With HSEsol, we obtain for Ag4Zn7Al4GeTe16 (P-4) a calculated band gap including spin-orbit coupling of 0.93 eV, a ρ of 5.50 g/cm^3 and an energy above the convex hull of competing phases of 36 meV atom⁻¹.
With DFT (r2SCAN), we obtain for ThCo3Si2 (P6/mmm) an incompressibility of 170 GPa.
Calculations on a β-tellurium trioxide(21-31) slab with DFT (r2SCAN) yield a surface energy σ of 1.32 J/m².
With DFT (r2SCAN), we obtain for K2Ra2BaO4 (potassium radium barium oxide) (Cm) a modulus of rigidity of 17 GPa and a tensile modulus of 44 GPa.
With r2SCAN+rVV10, we obtain for Nb2MoO6(SO4)2 (R-3) a net spin moment of 0.00 μB per atom.
Calculations on intermetallic YVRu2 (Fm-3m) with DFT (r2SCAN) yield a formation enthalpy of -0.15 eV per atom.
With DFT (r2SCAN), we obtain for Ag25Bi3O18 (silver bismuth oxide) (P-3) a modulus of rigidity of 13 GPa and a tensile modulus of 37 GPa.
With DFT (r2SCAN), we obtain for NaLa6O9 (sodium lanthanum oxide) (R-3m) a Wulff-averaged surface energy of 0.34 J/m², a fractional area of the dominant set of symmetry-equivalent faces on the Wulff polyhedron of 69 %, a flatness of the crystal's equilibrium form of 4.62, a crystal elongation from the Wulff construction of 1 and a formation energy of a 5 nm nanoparticle of -3.309 eV per atom.
With DFT (r2SCAN), we obtain for the (310) face of Hf4TaN4 (hafnium tantalum nitride) (I4/m) a WF of 2.74 eV.
Calculations on intermetallic Mn2Rh3Bi (P4/nmm) with DFT (r2SCAN) yield a volume per atom of 15.6 Å³/atom.
With r2SCAN+rVV10, we obtain for a Cs3Sc8Hf4O8N8(0001) slab (R32) a surface energy σ of 0.20 J/m².
With DFT (r2SCAN), we obtain for LiP3H2 (P2_1/c) a net spin moment of 0.00 μB per atom.